Simulation summary

- ordered AlP₀.₅As₀.₂₅Sb₀.₂₅ in R3m, #160, at 4 GPa: PET-OMat-S (machine-learned potential) V/N 22 Å3/atom